At the RPBE//rev-vdW-DF2 level, the reaction of 1,3-cyclohexadiene (chd*) to cyclo[CH$_2$CHCHCHCHCH]* + H* on (CH$_3$)$_3$CN-covered Mo(110) with 2.9 (CH$_3$)$_3$CN per nm² (1.75 nm² cell, chd: 1,3-cyclohexadiene) (remark: the clean surface's cell may differ in width) shows a TS energy shift, covered minus clean surface, gas-referenced of 2.41 eV.

At the RPBE//rev-vdW-DF2 level, the conversion of adsorbed CH$_3$CH(CH$_3$)OH to adsorbed CH$_3$CH(CH$_2$)OH plus adsorbed hydrogen on Ru(0001) covered beforehand by 2.9 TMM per nm² (1.02 nm² cell, tmm: trimethylenemethane) (remark: it binds differently on the clean surface) shows a TS energy shift, covered minus clean surface, gas-referenced of 2.02 eV.

According to r2SCAN+rVV10//rev-vdW-DF2, the reaction Ir(EtCp)(chd)* → Ir(cyclo[C(CHCH3)CHCHCHCH])(chd)* + H* on Ir(211) precovered with 7.7 CO per nm² (1.82 nm² cell, chd: 1,3-cyclohexadiene) (remark: the same calculation in rev-vdW-DF2 missed its lab check on clean surfaces' barriers; the barrier may be far too high, as the path may not begin at the reactant's lowest pose; the clean surface's value is doubtful; it binds differently on the clean surface) has a TS energy shift, covered minus clean surface, gas-referenced of 3.53 eV.